Calculated properties

Meep, on r2SCAN run on Ta2CoNi4 (C2/m, #12), gap: HSE06, wavelength: 365, period: 100, width: 30, height: 150 finished: WGP extinction ratio at 365 nm = 41.9 dB, pass-axis transmittance of the wire grid at 365 nm = 64 %
r2SCAN+rVV10 run on Ba8PtHf7O24 (P-3m1) finished: formation energy per atom = -3.46 eV per atom
DFT-HSE06 run on Li3AgNb4O12 (Im-3, #204) finished: formation energy per atom = -2.45 eV per atom
r2SCAN+U run on Ni7O8 (Cmmm, #65) finished: ρ_calc = 6.28 g/cm^3
DFT-r2SCAN run on AlSi31C28N4 (P-43m, #215) finished: formation energy per atom = -0.36 eV per atom
revTPSS run on VCrMn2Fe2Ge2 (R3m, #160) finished: formation energy per atom = -0.27 eV per atom
DFT-r2SCAN run on Ba3Au4Ga4 (Immm), (107) surface finished: surface energy = 0.65 J/m2
r2SCAN+rVV10 run on Ni2IrPt2 (C2/m, #12) finished: principal plasma energy ratio ħω_p,mid/ħω_p,max = 0.90, solar absorptance of a flat surface = 27 %, light transmittance τ_v of a layer of thickness 10 nm under daylight illumination = 13 %, plasmonic figure of merit −ε′/ε″ at 633 nm = 0.58, reflectance at 633 nm = 73 %, ΔR between polarizations at 633 nm = 3 points
r2SCAN+rVV10, at 300 K with vibrations run on K3Na3Bi2 (P4/nmm) finished: equilibrium volume at 300 K (r2SCAN + phonons) = 33.13 Å³/atom
r2SCAN, for one domain at 0 K run on Zn3SiO5 (P21) finished: magnitude of d_33 along [001] = 9.0 pC/N
DFT-r2SCAN run on pyrochlore La2Hf2O7 (Fd-3m, #227), temperature: 300 finished: lattice thermal conductivity κ_L in the c direction at 300 K from the phonon BTE with the r2SCAN functional = 3.15 W/m·K
r2SCAN, from the optical spectrum run on Li12MgZn12In4Ge16 (I-43m, #217) finished: free-carrier plasma energy = 4.49 eV
DFT-r2SCAN run on Dy2ZnTiO6 (Pm) (remark: 4f moments left out) finished: magnetic moment = 0.00 Bohr magnetons per atom
DFT-r2SCAN run on LiCu2Mn6Te9 (P3m1) finished: atomic volume = 24.6 Å³/atom
Boltzmann equation in r2SCAN+rVV10 run on Tl3AsSe3 (R3m, #160), temperature: 300 finished: mean relative phonon linewidth at 300 K (dispersion-corrected r2SCAN) = 13.8 %
DFT-r2SCAN run on Ac3Au3As4 (I-43d, #220) finished: modulus of elasticity in shear = 25 GPa, modulus of elasticity = 68 GPa